DFT results

(2×2)-O/Ru(0001), 0.25 ML in hcp hollow sites, band of the antisymmetric Ti-O stretch of O bonded to three Ru and Ti (mixed with the Ru-O stretch of O bonded to three Ru and Ti; one mode per cell) at the reacting site after the step TiCl4 → TiCl3* + Cl*, cell area 1.0 nm² by rev-vdW-DF2 (remark: not checked against measurements; the product may have lower forms) => infrared intensity (per cell, field normal to the surface) 8.9 km/mol
molybdenum(IV) sulfide (MoS₂) [#194], 2H, tensile loading ∥ [10-10], uniaxial stress state by r²SCAN+rVV10 => transverse strain (along [-12-10], at 1% tensile strain) -0.3 %, transverse strain (along [-12-10], at 2.5% tensile strain) -0.6 %, transverse strain (along [-12-10], at 5% tensile strain) -1.1 %, transverse strain (along [-12-10], at 7.5% tensile strain) -1.6 %, transverse strain (along [-12-10], at 10% tensile strain) -2.1 %, transverse strain (along [-12-10], at 12.5% tensile strain) -2.6 %
nitrided SiO₂/4H-SiC(11-20), interstitial H (charge +1; 3.1 Å into the amorphous SiO2 from the interface; nearest its centre are H at 0.0 Å, O at 1.0 Å and Si at 2.3 Å) in a stack by PBEsol on HSE06 geometries (remark: atoms' shifts narrowly missed their lab check; one small model of the interface) => initial-state O 1s binding-energy shift caused by the defect (one atom 2.9 Å from the defect's centre) 1.24 eV, initial-state O 1s binding-energy shift caused by the defect (mean over 2 atoms 3.0 Å from the defect's centre) 1.19 eV, initial-state O 1s binding-energy shift caused by the defect (one atom 3.1 Å from the defect's centre) 0.70 eV, initial-state Si 2p binding-energy shift caused by the defect (one atom 3.3 Å from the defect's centre, the lower in value of 2 sorts there) 0.68 eV, initial-state Si 2p binding-energy shift caused by the defect (one atom 3.3 Å from the defect's centre, the higher in value of 2 sorts there) 0.87 eV, initial-state Si 2p binding-energy shift caused by the defect (one atom 3.4 Å from the defect's centre) 0.83 eV
monoclinic zirconium oxide [#14], Al–C defect pair (Al_Zr–C_O), charge +2, spin 1/2, on the O site with 3 Zr at a mean 2.09 Å, about C1 symmetry, nucleus: O with 1 C at 1.38 Å and 2 Zr at 2.13 to 2.19 Å, 1.38 Å from the atom with the most spin by HSE06 => net p spin on the atom (in its PAW sphere) 0.036 electrons
Hf₀.₅Zr₀.₅O₂:Se in the polar Pca21 orthorhombic phase, 3.12% anion-site substitution, unstressed, a single quasi-random Hf₁₆Zr₁₆O₆₂Se₂ supercell, uniform P reversal in which polar and spacer layers trade places by HSE06 on r²SCAN+rVV10 geometries (remark: not checked against measurements; may be too low, as this method's own top may lie elsewhere) => switching barrier 54.3 meV per formula unit
prereaction complex for the ligand exchange HfH(CH₃O)₃(g) + BH₃(g) → HfH₂(CH₃O)₂(g) + BH₂OCH₃(g), total electron spin 0 by ωB97X-D3(BJ) => H-B Mayer bond order (additional bond between the two reactants) 0.73, total Hirshfeld charge on the first reactant's atoms 0.21 e
amorphous indium-gallium oxide (1:5 In:Ga), Ga atom (bonded to 4 O; 2.40 Å from the defect) at interstitial H (charge +1; as a hydroxyl; nearest metals Ga at 2.4 Å, Ga at 2.5 Å, In at 2.5 Å, Ga at 2.7 Å and Ga at 3.3 Å) by r2SCAN (remark: not checked against measurements; a learned potential made the glass; without the cell's charged background, about 0.2 eV higher per unit of positive charge; with the core hole its sign may differ) => initial-state Ga 1s binding-energy shift (relative to its element's mean in the defect-free film) 0.30 eV, initial-state Ga 1s binding-energy shift (relative to the same atom without the defect) -0.04 eV
fluorinated monoclinic ZrO2(-111), with 18.0 F per nm², reaction Zr* + F* + Hacnac(g) → Zr(acnac)* + HF(g) (acnac = 4-iminopent-2-en-2-olate) at a top Zr atom (originally bonded to 6 F; already out on the surface, 6.4 Å from its lattice site), in a rebuilt form of the surface, 1.33 nm² cell by ωB97M-V//r²SCAN+rVV10 (remark: not checked against measurements; includes a rearrangement of the surface; the surface has many rebuilt forms, and lower ones may exist; the surface is metastable, as it has a lower form) => reaction energy of the ligand's uptake -1.09 eV
Si–O bond hydrolysis of Si(SiH₃)₃–OH (Si cluster model) in water, +3 explicit H2O, pure H2O, associative by ωB97M-V/SMD//B3LYP-D4 (remark: this method missed its lab check) => gas-phase electronic part of the Gibbs energy barrier at 25 °C 69.4 kJ/mol, continuum solvation part of the Gibbs energy barrier at 25 °C -16.4 kJ/mol, zero-point part of the Gibbs energy barrier at 25 °C -1.2 kJ/mol, thermal enthalpy part of the Gibbs energy barrier at 25 °C -3.3 kJ/mol, entropic (-TΔS) part of the Gibbs energy barrier at 25 °C 52.3 kJ/mol
NH₂ on Ir(211) precovered with C5HF6O2 (hfac) at 1.6 per nm², 1.82 nm² cell, hfac: hexafluoroacetylacetonate by RPBE//rev-vdW-DF2 (remark: the same calculation in rev-vdW-DF2 missed its lab check on clean surfaces) => formation energy (against NH3(g) and H2(g)) -0.88 eV
hydroxylated (101) face of α-cristobalite SiO₂ with 4.9 OH nm⁻² present as single silanols, band of the C-C stretch of CH bonded to two C and Ru (mixed with the bend of CH bonded to two C and Ru; the higher in wavenumber of 2 such; 2 modes per cell) at the reacting site before the step O-Ru(C5H5)* + HCOOH → O-Ru(O2CH)* + CpH (earlier: RuCp2 binds at O-H and loses Cp as CpH), cell area 1.6 nm² by r²SCAN+rVV10 => mean length of the stretching bonds 1.436 Å, Cartesian force constant between the bond's two atoms (along the bond) 27.5 eV/Å², share of the named motion in the band 80 %
product complex of the gas-phase protolysis Ir(cod)Cp + CH3OH → Ir(CH3O)(cod) + CpH, singlet; cod: 1,5-cyclooctadiene by ωB97X-D3(BJ) => Ir-C distance (bond that the reaction breaks) 2.25 Å, Ir-C Mayer bond order (bond that the reaction breaks) 1.02, H-O distance (bond that the reaction breaks) 4.62 Å, H-O Mayer bond order (bond that the reaction breaks) 0.00, Ir-O distance (bond that the reaction forms) 1.98 Å, Ir-O Mayer bond order (bond that the reaction forms) 0.70
reaction Al(CH3)2Cl* → Al(CH3)Cl* + CH3* on Al-terminated RuAl(100) precovered with 2.5 (EtCp) per nm², surface cell area 1.61 nm² by optB88-vdW//rev-vdW-DF2 (remark: the same calculation in rev-vdW-DF2 missed its lab check on clean surfaces' barriers; the barrier may be too high, as the path starts above the reactants' lowest state; the saddle has no imaginary mode on a rigid slab; the layer rearranges into a higher form than its reference, and a lower one may exist; the search may have missed a lower arrangement of the layer; the clean surface's cell may differ in width) => energy of the transition state less that on the clean surface, both relative to the gas 0.93 eV
reaction MoO2(acac)2(g) + 3 Si2H6(g) → Mo(s) + 2 CH2CCHCCH(g) + 6 SiO(g) + 12 H2(g), acac: acetylacetonate by r²SCAN+rVV10//rev-vdW-DF2 (remark: this method missed its lab check, putting depositions too far uphill) => electronic reaction energy 19.05 eV, reaction free energy with each gas at 1 bar (200 °C) 7.15 eV, reaction free energy with each gas at 1 bar (300 °C) 5.00 eV, reaction free energy with each gas at 1 bar (400 °C) 2.84 eV
otherwise H-covered Si(110), reaction SnCl4(g) → SnCl3* + Cl* (dissociative adsorption) at two top atoms that face each other across a trough (bare Si and bare Si), 1.25 nm² cell by r²SCAN+rVV10 (remark: not checked against measurements) => reaction energy (from the separated reactants to the product) -3.12 eV
H interstitial at the coincidence-site interface between θ-CuAl₂(001) (Al-terminated) and WC-type TaN(0001) (N-terminated), areal solute density 1/1.08 nm⁻², commensurate 3:15 surface cells, θ = 15°, ε(TaN) = 0.1%, -3.7% by RPBE (remark: the same calculation in r2SCAN missed its lab check; an idealized interface, with no sites tried inside the TaN; the fracture surfaces are metastable; the conductor would break within itself first) => Rice-Wang change in the work of separation per solute atom (negative if embrittling) (solute on the CuAl2 fracture surface) -0.24 eV